[HSE06 on r2SCAN geometries] amorphous multicomponent oxide with In, Ga and Zn cations in a mole ratio of 2:1:3, In atom (bonded to 5 O at 2.05 to 2.35 Å) (the lower in coupling of 2 such), defect-free quenched configuration #2 (remark: such values missed their lab check, which had only other elements; a learned potential made the glass; the sign means little, as η is near 1): indium-115 quadrupolar coupling C_Q = -319 MHz
[HSE06 on r2SCAN geometries] amorphous ternary oxide containing indium and gallium in a mole ratio of 1 to 1, In atom (bonded to 5 O; 3.83 Å from the defect) at interstitial H (charge -1; as a hydroxyl; nearest metals Ga at 2.4 Å, In at 2.6 Å, Ga at 2.9 Å, Ga at 3.0 Å and Ga at 3.1 Å) (remark: such values missed their lab check, which had only other elements; a learned potential made the glass; metals trap two of the electrons, and in HSE06 such forms are almost never as stable as charge +1; includes a lasting rearrangement of the glass): indium-115 quadrupolar coupling C_Q = -164 MHz
[LAK on r2SCAN geometries] amorphous multicomponent oxide with In, Ga and Zn cations in a mole ratio of 2:1:1, In atom (bonded to 5 O; 3.89 Å from the defect) at an O vacancy (charge +2; the missing O was bonded to 1 In, 1 Ga and 2 Zn; nearest metals Zn at 1.9 Å, Ga at 2.0 Å, In at 2.0 Å, Zn at 2.7 Å and Zn at 3.7 Å) (remark: such values missed their lab check, which had only other elements; a learned potential made the glass; includes a lasting rearrangement of the glass): indium-115 quadrupolar coupling C_Q = -266 MHz
[r2SCAN meta-GGA] melt-quenched amorphous InGaZnO4 (quench rate 3 K/ps), In atom (bonded to 5 O at 2.06 to 2.26 Å) (the higher in coupling of 2 such), defect-free quenched configuration #1 (remark: such values missed their lab check, which had only other elements; a learned potential made the glass): indium-115 quadrupolar coupling C_Q = 340 MHz, EFG asymmetry parameter η = 0.05
[LAK on r2SCAN geometries] amorphous multicomponent oxide with In, Ga and Zn cations in a mole ratio of 4:1:1, In atom (bonded to 6 O; 3.94 Å from the defect) at interstitial H (charge -1; as H on metal; nearest metals Zn at 1.7 Å, In at 2.1 Å, Ga at 2.2 Å, In at 3.2 Å and In at 3.7 Å) (remark: such values missed their lab check, which had only other elements; a learned potential made the glass; usually not the lowest form at this charge; includes a lasting rearrangement of the glass): indium-115 quadrupolar coupling C_Q = 90 MHz
[HSE06 on r2SCAN geometries] amorphous multicomponent oxide with In, Ga and Zn cations in a mole ratio of 10:1:1, In atom (bonded to 6 O; 2.70 Å from the defect) at interstitial H (charge -1; as a hydroxyl; nearest metals In at 2.4 Å, In at 2.5 Å, In at 2.6 Å, In at 2.7 Å and In at 2.9 Å) (remark: such values missed their lab check, which had only other elements; a learned potential made the glass; the structure isn't a minimum in HSE06; it may ionize in a larger cell; metals trap two of the electrons, and in HSE06 such forms are almost never as stable as charge +1; includes a lasting rearrangement of the glass): indium-115 quadrupolar coupling C_Q = 167 MHz
[LAK on r2SCAN geometries] amorphous multicomponent oxide with In, Ga and Zn cations in a mole ratio of 5:1:6, In atom (bonded to 6 O at 2.13 to 2.27 Å) (the lower in coupling of 2 such), defect-free quenched configuration #1 (remark: such values missed their lab check, which had only other elements; a learned potential made the glass): indium-115 quadrupolar coupling C_Q = -93 MHz
[HSE06 on r2SCAN geometries] amorphous multicomponent oxide with In, Ga and Zn cations in a mole ratio of 1:3:2, In atom (bonded to 6 O; to 5 O without the defect; 2.92 Å from the defect) at interstitial H (charge +1; as a hydroxyl; nearest metals Ga at 2.3 Å, Zn at 2.7 Å, In at 2.7 Å, Ga at 2.9 Å and In at 2.9 Å) (remark: such values missed their lab check, which had only other elements; a learned potential made the glass): indium-115 quadrupolar coupling C_Q = 277 MHz
[LAK on r2SCAN geometries] amorphous multicomponent oxide with In, Ga and Zn cations in a mole ratio of 2:1:2, In atom (bonded to 5 O; 2.52 Å from the defect) at an O vacancy holding two H (charge +2; as one H on metal and a hydroxyl; the missing O was bonded to 3 In and 1 Ga; nearest metals Ga at 1.8 Å, In at 2.3 Å, In at 2.5 Å, In at 2.5 Å and Ga at 3.6 Å) (remark: such values missed their lab check, which had only other elements; a learned potential made the glass): indium-115 quadrupolar coupling C_Q = -266 MHz
[HSE06 on r2SCAN geometries] amorphous multicomponent oxide with In, Ga and Zn cations in a mole ratio of 2:2:1, In atom (bonded to 6 O; to 5 O without the defect; 2.90 Å from the defect) at interstitial H (charge -1; as a hydroxyl; nearest metals Zn at 2.4 Å, Zn at 2.5 Å, In at 2.8 Å, In at 2.9 Å and In at 2.9 Å) (remark: such values missed their lab check, which had only other elements; a learned potential made the glass; metals trap two of the electrons, and in HSE06 such forms are almost never as stable as charge +1; includes a lasting rearrangement of the glass): indium-115 quadrupolar coupling C_Q = -200 MHz
[HSE06 on r2SCAN geometries] amorphous In-Ga-Zn oxide (In:Ga:Zn = 4:2:3), In atom (bonded to 5 O; 3.67 Å from the defect) at an O vacancy holding one H (charge -1; as H on metal; the missing O was bonded to 3 In and 1 Zn; nearest metals In at 1.9 Å, In at 2.2 Å, In at 2.2 Å, In at 2.4 Å and Zn at 2.9 Å) (remark: such values missed their lab check, which had only other elements; a learned potential made the glass; it may ionize in a larger cell; metals trap two of the electrons, and in HSE06 such forms are almost never as stable as charge +1): indium-115 quadrupolar coupling C_Q = -82 MHz
[r2SCAN meta-GGA] amorphous multicomponent oxide with In, Ga and Zn cations in a mole ratio of 5:1:3, In atom (bonded to 5 O; 2.87 Å from the defect) at interstitial H (charge +1; as a hydroxyl; nearest metals Zn at 2.2 Å, Ga at 2.4 Å, In at 2.5 Å, In at 2.8 Å and In at 2.9 Å) (remark: such values missed their lab check, which had only other elements; a learned potential made the glass): indium-115 quadrupolar coupling C_Q = 271 MHz, EFG asymmetry parameter η = 0.50
[LAK on r2SCAN geometries] amorphous In2O3, In atom (bonded to 5 O at 2.06 to 2.21 Å), defect-free, quenched sample 3 (remark: such values missed their lab check, which had only other elements; a learned potential made the glass): indium-115 quadrupolar coupling C_Q = -226 MHz
[LAK on r2SCAN geometries] amorphous multicomponent oxide with In, Ga and Zn cations in a mole ratio of 3:1:1, In atom (bonded to 6 O; 3.44 Å from the defect) at an O vacancy (charge +2; the missing O was bonded to 2 In and 1 Ga; nearest metals Ga at 1.9 Å, In at 2.2 Å, In at 2.2 Å, In at 3.4 Å and In at 3.8 Å) (remark: such values missed their lab check, which had only other elements; a learned potential made the glass; includes a lasting rearrangement of the glass): indium-115 quadrupolar coupling C_Q = -195 MHz
[r2SCAN meta-GGA] amorphous In-Ga-Zn oxide (In:Ga:Zn = 1:1:4), In atom (bonded to 6 O; 3.32 Å from the defect) at interstitial H (charge -1; as H on metal; nearest metals Ga at 1.5 Å, In at 2.3 Å, Zn at 2.5 Å, Zn at 2.5 Å and Zn at 3.1 Å) (remark: such values missed their lab check, which had only other elements; a learned potential made the glass; usually not the lowest form at this charge; includes a lasting rearrangement of the glass): indium-115 quadrupolar coupling C_Q = 185 MHz, EFG asymmetry parameter η = 0.80
[r2SCAN with semicore states] amorphous ternary oxide containing indium and zinc in a mole ratio of 1 to 1, In atom (bonded to 6 O at 2.12 to 2.34 Å) (the higher in coupling of 2 such), defect-free quenched configuration #4 (remark: such values missed their lab check, which had only other elements; a learned potential made the glass; the sign means little, as η is near 1): indium-115 quadrupolar coupling C_Q = 206 MHz
[r2SCAN meta-GGA] amorphous In-Ga-Zn oxide (In:Ga:Zn = 1:1:2), In atom (bonded to 6 O; 3.91 Å from the defect) at interstitial H (charge -1; as H on metal; nearest metals In at 1.8 Å, In at 1.9 Å, Zn at 2.2 Å, Zn at 2.9 Å and Zn at 3.2 Å) (remark: such values missed their lab check, which had only other elements; a learned potential made the glass; usually not the lowest form at this charge; includes a lasting rearrangement of the glass): indium-115 quadrupolar coupling C_Q = -195 MHz, EFG asymmetry parameter η = 0.77
[r2SCAN with semicore states] amorphous multicomponent oxide with In, Ga and Zn cations in a mole ratio of 3:1:2, In atom (bonded to 5 O at 2.03 to 2.32 Å), defect-free quenched configuration #6 (remark: such values missed their lab check, which had only other elements; a learned potential made the glass): indium-115 quadrupolar coupling C_Q = -127 MHz
[r2SCAN meta-GGA] amorphous In-Zn oxide (In:Zn = 1:3), In atom (bonded to 5 O at 2.08 to 2.27 Å), defect-free, quenched sample 4 (remark: such values missed their lab check, which had only other elements; a learned potential made the glass): indium-115 quadrupolar coupling C_Q = -78 MHz, EFG asymmetry parameter η = 0.27
[LAK on r2SCAN geometries] amorphous ternary oxide containing indium and gallium in a mole ratio of 3 to 1, In atom (bonded to 6 O at 2.10 to 2.44 Å), defect-free quenched configuration #4 (remark: such values missed their lab check, which had only other elements; a learned potential made the glass): indium-115 quadrupolar coupling C_Q = -121 MHz
[LAK on r2SCAN geometries] amorphous multicomponent oxide with In, Ga and Zn cations in a mole ratio of 1:2:1, In atom (bonded to 5 O at 2.04 to 2.24 Å), defect-free quenched configuration #1 (remark: such values missed their lab check, which had only other elements; a learned potential made the glass): indium-115 quadrupolar coupling C_Q = -369 MHz
[LAK on r2SCAN geometries] amorphous ternary oxide containing indium and zinc in a mole ratio of 1 to 2, In atom (bonded to 5 O; 3.11 Å from the defect) at an O vacancy (charge 0; the missing O was bonded to 3 In and 1 Zn; nearest metals In at 1.2 Å, Zn at 2.1 Å, In at 2.3 Å, In at 3.1 Å and In at 3.2 Å) (remark: such values missed their lab check, which had only other elements; a learned potential made the glass; the structure isn't a minimum in HSE06): indium-115 quadrupolar coupling C_Q = 185 MHz
[r2SCAN meta-GGA] amorphous multicomponent oxide with In, Ga and Zn cations in a mole ratio of 1:3:6, In atom (with a share of the trapped electrons; neighbours O at 2.17, 2.17, 2.18 and 2.35 Å; nearest metal Zn at 2.91 Å; 5.68 Å from the defect) at interstitial H (charge -1; as a hydroxyl; nearest metals Ga at 2.3 Å, Zn at 2.4 Å, Zn at 2.7 Å, Zn at 2.8 Å and In at 3.0 Å) (remark: such values missed their lab check, which had only other elements; a learned potential made the glass; metals trap two of the electrons, and in HSE06 such forms are almost never as stable as charge +1; the sign means little, as η is near 1): indium-115 quadrupolar coupling C_Q = 175 MHz, EFG asymmetry parameter η = 0.97